Calculated properties

MgMo2O7 (P21/c) / r2SCAN+rVV10 / magnetization M: 0.00 μB/atom